* MgAl2O4 spinel (Fd-3m, no. 227), Ce_Mg: DD-RSH-CAM Ce–O nearest-neighbour bond length for charge +2 2.05 Å, cerium displacement from the lattice site in the +2 charge state 0.00 Å, Ce–O nearest-neighbour bond length for charge +1 2.14 Å, cerium displacement from the lattice site in the +1 charge state 0.01 Å, Ce–O nearest-neighbour bond length for charge 0 2.15 Å, cerium displacement from the lattice site in the 0 charge state 0.01 Å
* HfO2 (P42/nmc), Ce on Hf's site: r2SCAN (remark: this charge state isn't settled) Ce–O nearest-neighbour bond length for charge +2 2.13 Å, cerium displacement from the lattice site in the +2 charge state 0.26 Å, Ce–O nearest-neighbour bond length for charge -1 2.31 Å, cerium displacement from the lattice site in the -1 charge state 0.02 Å, Ce–O nearest-neighbour bond length for charge -4 2.35 Å, cerium displacement from the lattice site in the -4 charge state 0.15 Å